P4/mmm Ba2Nb5O9(001) on Pnma IrSi(011); r2SCAN+rVV10; work of separation: 1.63 J/m²; shortest distance across: 1.79 Å; contact potential: -2.02 eV
film of Fm-3m Ir(111) on Fm-3m Ag(111), coincidence cell 3; r2SCAN+rVV10; work of separation: 3.09 J/m²; shortest distance across: 2.65 Å; contact potential: 1.06 eV
Cr(110) on S-ended Ti2SC(0001) (211 MAX structure); r2SCAN+rVV10; work of separation: 3.04 J/m²; work of adhesion (at most twice the metal's surface energy): 3.04 J/m²; contact angle: 91.8 degrees; spacing: 1.95 Å
film of F-43m BN(110) on P-43m Cu3TaS4(110); r2SCAN+rVV10; work of separation: 0.587 J/m²; shortest distance across: 1.92 Å; interface dipole: 0.668 eV
Pm-3m MgAg(110) on P63mc GaN(11-20); r2SCAN+rVV10 (remark: this method failed a lab check: work of separation); work of separation: 2.11 J/m²
film of Fd-3m PrMg2(111) on Pmc21 AlGaN2(010) [wurtzite (10-10)]; r2SCAN+rVV10 (remark: this method failed a lab check: work of separation); work of separation: 2.70 J/m²
Au(111) on top of Ti-ended Ti3SiC2(0001) (312 MAX type); r2SCAN+rVV10; work of separation: 4.37 J/m²; work of adhesion (at most twice the metal's surface energy): 2.45 J/m²; contact angle: 0 degrees; spacing: 2.23 Å
film of P63/mmc Ti2GaC(0001) on P42/mnm MgSb2O6(101); r2SCAN+rVV10 (remark: this method failed a lab check: work of separation); work of separation: 5.19 J/m²
film of I-42d CuAlS2(110) on F-43m CdS(110); r2SCAN+rVV10; work of separation: 0.616 J/m²; shortest distance across: 2.33 Å; interface dipole: 0.531 eV
film of Fm-3m TaN(100) on Pnma GdGaO3(001); r2SCAN+rVV10 (remark: this method failed a lab check: work of separation); work of separation: 2.35 J/m²
film of Pnma LaYO3(110) on 4H SiC(10-10); r2SCAN+rVV10; work of separation: 2.28 J/m²; shortest distance across: 1.62 Å; interface dipole: -2.03 eV
film of Fm-3m SrF2(110) on P4/nmm NdOCl(001); r2SCAN+rVV10; work of separation: 0.344 J/m²; shortest distance across: 2.99 Å; interface dipole: -0.291 eV
film of Pm-3m HoRh(100) on Fm-3m SrTe(100); r2SCAN+rVV10 (remark: this method failed a lab check: work of separation); work of separation: 1.68 J/m²
film of P63/mmc MnTe(11-20) on P42/nmc HfO2(101); r2SCAN+rVV10; work of separation: 0.910 J/m²; shortest distance across: 2.01 Å; interface dipole: 0.856 eV
film of Im-3m Mo(110) on P-31m CaSb2O6(11-20); r2SCAN+rVV10 (remark: this method failed a lab check: work of separation); work of separation: 3.86 J/m²
film of Pnma NiGe(001) on I4/mcm TiSb2(110); r2SCAN+rVV10; work of separation: 2.43 J/m²; shortest distance across: 2.52 Å; contact potential: -0.00916 eV
film of Fm-3m LiI(100) on F-43m ZnTe(100); r2SCAN+rVV10; work of separation: 0.451 J/m²; shortest distance across: 2.88 Å; interface dipole: -0.750 eV
film of P3121 BeF2(10-10) on R-3c Al2O3(01-12); r2SCAN+rVV10; work of separation: 2.31 J/m²; shortest distance across: 1.56 Å; interface dipole: 1.12 eV
film of Fm-3m CaF2(110) on P63mc GaN(11-20), coincidence cell 3; r2SCAN+rVV10; work of separation: 0.832 J/m²; shortest distance across: 1.90 Å; interface dipole: -2.17 eV
Re(0001) on top of Nb2C(0001) (anti-CdI2 type); r2SCAN+rVV10; work of separation: 5.50 J/m²; work of adhesion (at most twice the metal's surface energy): 5.50 J/m²; contact angle: 44.5 degrees; spacing: 2.37 Å
film of P4/nmm BiOI(001) on P41212 TeO2(100); r2SCAN+rVV10; work of separation: 0.203 J/m²; shortest distance across: 3.49 Å; interface dipole: -0.0845 eV
film of Pnma SrSnO3(101) on Fd-3m Ge(100), coincidence cell 3; r2SCAN+rVV10; work of separation: 1.45 J/m²; shortest distance across: 1.84 Å; interface dipole: -0.483 eV
film of Fm-3m SrF2(110) on Fm-3m CaS(100); r2SCAN+rVV10; work of separation: 0.859 J/m²; shortest distance across: 2.43 Å; interface dipole: -1.87 eV
Pm-3m TiIr3(110) on P42/mnm SnO2(100), fit 2; r2SCAN+rVV10 (remark: this method failed a lab check: work of separation); work of separation: 2.66 J/m²